Calculated properties

* Y$_3$Ir in Pnma, (010) slab, 4.6 Å film: r2SCAN electronic density of states near the Fermi level (within about 0.2 eV) 0.768 states/eV per atom
* La$_5$AgZn$_4$, (110) thin film, about 8 Å thick, with Cu for the outermost Ag: HSE06 electronic density of states near the Fermi level (within about 0.2 eV) 0.661 states/eV per atom
* Nb$_2$WTiO$_8$ in Cmmm, (010) slab, 3.4 Å film: HSE06 electronic density of states near the Fermi level (within about 0.2 eV) 0.288 states/eV per atom
* Hf$_3$ZrBi$_2$As$_2$ in P3m1, (11$\bar{2}$0) slab, 3.9 Å film: r2SCAN electronic density of states near the Fermi level (within about 0.2 eV) 0.567 states/eV per atom
* UPt$_2$Sn in P6$_3$/mmc, (11$\bar{2}$0) slab, 10.3 Å film: PBEsol electronic density of states near the Fermi level (within about 0.2 eV) 1.737 states/eV per atom, spin polarization near E$_F$ 50.92 %, highest spin magnetic moment among all atomic sites 1.963 Bohr magnetons
* Y5ScAl4 in P4/mmm, (110) surface, 10.1 Å film: PBEsol electronic density of states near the Fermi level (within about 0.2 eV) 0.961 states/eV per atom
* LaAlSi2 in P-3m1, (11-20) surface, 10.4 Å film: PBEsol electronic density of states near the Fermi level (within about 0.2 eV) 0.356 states/eV per atom
* CrN in I4/m, (110) slab, 15.9 Å film: r2SCAN electronic density of states near the Fermi level (within about 0.2 eV) 0.847 states/eV per atom
* Nb$_2$RhS$_6$ in C2/m: r2SCAN+D3(BJ) electronic density of states near the Fermi level (within about 0.2 eV) 0.240 states/eV per atom
* Au$_5$Ag$_6$Ga, (001) thin film, about 12 Å thick ({110} on the underlying tetragonal axes), with Li for the outermost Ag: HSEsol (remark: doubtful) electronic density of states near the Fermi level (within about 0.2 eV) 0.275 states/eV per atom
* Hf$_6$Fe$_5$Co in Immm, (001) slab, 13.2 Å film: r2SCAN electronic density of states near the Fermi level (within about 0.2 eV) 0.565 states/eV per atom, spin polarization near E$_F$ -2.85 %
* BaAu$_2$GaAl in P4/nmm, (100) slab, 6.9 Å film: r2SCAN+SOC (remark: doubtful) electronic density of states near the Fermi level (within about 0.2 eV) 0.562 states/eV per atom
* Sc$_3$Se$_2$S in Immm: r2SCAN electronic density of states near the Fermi level (within about 0.2 eV) 0.515 states/eV per atom
* Ta$_3$Cr in P4/mmm: MS0 electronic density of states near the Fermi level (within about 0.2 eV) 1.159 states/eV per atom, ⟨v$_F$⟩ 4.402 10⁵ m/s
* AuCu2Zn in I4/mmm, (100) surface, 7.5 Å film: LDA (remark: doubtful: the k-mesh, or the interpolation on it, may be too coarse) electronic density of states near the Fermi level (within about 0.2 eV) 0.296 states/eV per atom
* Ba$_5$Sr$_4$ in I4/mmm: GAM electronic density of states near the Fermi level (within about 0.2 eV) 1.367 states/eV per atom
* BaAgCuSb$_2$ in P4/nmm: PBEsol electronic density of states near the Fermi level (within about 0.2 eV) 0.365 states/eV per atom, G$_{VRH}$ 28.75 GPa, modulus of elasticity (Hill average) 75.28 GPa, elastic tensor component C$_{11}$ 95.47 GPa, elastic tensor component C$_{12}$ 49.06 GPa, elastic tensor component C$_{13}$ 51.61 GPa
* LaSb, (110) film, about 15 Å thick: WC (remark: doubtful) electronic density of states near the Fermi level (within about 0.2 eV) 0.470 states/eV per atom
* TiAg, (101) thin film, about 14 Å thick, with Cd for the outermost Ag: HSEsol electronic density of states near the Fermi level (within about 0.2 eV) 0.372 states/eV per atom
* NiAu2Zn in P4mm, (110) surface, 8.1 Å film: HSE06 electronic density of states near the Fermi level (within about 0.2 eV) 0.305 states/eV per atom
* MgEr$_2$ in I4/mmm: HSE06 electronic density of states near the Fermi level (within about 0.2 eV) 0.847 states/eV per atom, spin polarization near E$_F$ -21.17 %, highest spin magnetic moment among all atomic sites 2.808 Bohr magnetons
* Ag$_4$Sn in I4/m, (101) slab, 10.6 Å film: LDA electronic density of states near the Fermi level (within about 0.2 eV) 0.297 states/eV per atom
* HfZr4Ag in P4/mmm, (110) surface, 4.4 Å film: HSE06 electronic density of states near the Fermi level (within about 0.2 eV) 0.868 states/eV per atom
* Ba$_2$InPbP in P2$_1$/m: BEEF-vdW electronic density of states near the Fermi level (within about 0.2 eV) 0.134 states/eV per atom
* La5Ga2 in C2/c, (001) surface, 8.7 Å film: HSE06 (remark: doubtful: the cells may differ in a second way, such as a distortion that only some of them made, so their differences needn't come from the stated change) electronic density of states near the Fermi level (within about 0.2 eV) 0.934 states/eV per atom
* Mg$_8$Pt$_2$Ni in C2/m, (110) slab, 12.8 Å film: PBEsol electronic density of states near the Fermi level (within about 0.2 eV) 0.398 states/eV per atom
* Y$_5$CuIn$_4$ in P4/mmm: r2SCAN electronic density of states near the Fermi level (within about 0.2 eV) 0.614 states/eV per atom
* Fe$_4$Co$_3$PtNi$_2$ in P4mm, (110) slab, 6.0 Å film: HSE06 electronic density of states near the Fermi level (within about 0.2 eV) 0.236 states/eV per atom, highest spin magnetic moment among all atomic sites 3.403 Bohr magnetons
* NiAgCu2 in I4/mmm, (100) surface, 5.6 Å film: LDA (remark: doubtful) electronic density of states near the Fermi level (within about 0.2 eV) 0.571 states/eV per atom
* InAlS2 in I4/mcm, (100) surface, 7.8 Å film: PBEsol electronic density of states near the Fermi level (within about 0.2 eV) 0.092 states/eV per atom
* FeB-type HfSi in Pnma, (001) slab, 10.4 Å film: optB86b-vdW electronic density of states near the Fermi level (within about 0.2 eV) 0.628 states/eV per atom
* PdAuIn$_4$ in P4/mmm, (101) slab, 7.4 Å film: r2SCAN electronic density of states near the Fermi level (within about 0.2 eV) 0.382 states/eV per atom